rev-vdW-DF2 predicts that monoclinic Ge2BiSb3Te8 [Pm, no. 6] has a length of lattice vector a of 7.457 Å, a b-axis lattice constant of 4.294 Å, a cell parameter along the c axis of 14.04 Å, a density of 6.534 g/cc, a mean NN distance of 2.984 Å and a ∠(a, c) of the conventional cell of 100.2 degrees.

GGA-PBEsol predicts that orthorhombic ScInAl2N4 [Imma, no. 74] has a length of lattice vector a of 6.093 Å, a b-axis lattice constant of 6.145 Å, a cell parameter along the c axis of 8.623 Å, a density of 5.551 g/cc, a mean NN distance of 2.110 Å and an average distance d_avg from Al to the 6 nearest atoms of 2.084 Å.

r²SCAN gives aluminum on the germanium site (AlGe) (site 3 of 6) in monoclinic Ge6Si [C2/m, no. 12] (1 in 36) a length of lattice vector a of 6.913 Å, a b-axis lattice constant of 3.991 Å, a cell parameter along the c axis of 22.87 Å, a mean dopant-site bond length (CN = 4) of 2.452 Å and a relative change in volume per atom of 0.221 %.

GGA-PBE predicts that Sn substituting for Al (site 1 of 5) in Al5PAs4 [Cm] (1 in 15) has a length of lattice vector a of 7.010 Å, a b-axis lattice constant of 4.051 Å, a cell parameter along the c axis of 16.69 Å, a mean dopant-site bond length (CN = 4) of 2.696 Å and a relative change in volume per atom of 2.160 %.

GGA-PBE gives trigonal MoSi3C4 [P3m1, no. 156] a length of lattice vector a of 3.105 Å, a cell parameter along the c axis of 10.63 Å, a density of 4.271 g/cc, a mean NN distance of 1.911 Å and a minimum interatomic distance of 1.890 Å.

GGA-PBE gives In [Im-3m] a length of lattice vector a of 3.816 Å, a density of 6.861 g/cc, a mean NN distance of 3.305 Å and an average distance d_avg from In to the 8 nearest atoms of 3.305 Å. Experimentally, In (face-centred tetragonal, I4/mmm) has a density of 7.31 g/cm³ (293 K).

PBE+D3(BJ) gives PdNb2S6 [C2/m] a length of lattice vector a of 11.54 Å, a b-axis lattice constant of 3.233 Å, a cell parameter along the c axis of 9.798 Å, a density of 4.849 g/cc, a mean NN distance of 2.399 Å and a ∠(a, c) of the conventional cell of 114.8 degrees.

GGA-PBEsol gives zinc on the gallium site (ZnGa) in cubic Li3SrGaTe4 [P-43m, no. 215] (1 in 4) a length of lattice vector a of 6.527 Å, a mean dopant-site bond length (CN = 4) of 2.658 Å and a relative change in volume per atom of 0.307 %.

r²SCAN gives tetragonal Pb2HfTiO6 [P4mm, no. 99] a length of lattice vector a of 5.653 Å, a density of 9.097 g/cc, a mean NN distance of 2.049 Å and an average distance d_avg from Ti to the 5 nearest atoms of 1.934 Å.

r²SCAN predicts that rhombohedral Cu2Ti3TeP6O24 [R3, no. 146] has a length of lattice vector a of 8.662 Å, a cell parameter along the c axis of 21.14 Å, a density of 3.510 g/cc, a mean NN distance of 1.620 Å and an average distance d_avg from Cu to the 6 nearest atoms of 2.305 Å.

GGA-PBEsol gives hexagonal Y2SSe2 [P-6m2, no. 187] (under -1% of biaxial strain in the (0001) plane (on the ordered crystal's own axes)) a length of lattice vector a of 4.281 Å and a cell parameter along the c axis of 8.953 Å.

r²SCAN gives zinc-blende CdS [F-43m] a length of lattice vector a of 5.878 Å, a density of 4.725 g/cc, a mean NN distance of 2.545 Å and an average distance d_avg from S to the 4 nearest atoms of 2.545 Å. In the lab, it shows a = 5.83 Å (cF8) and a density of 4.82 g/cm³ (cubic).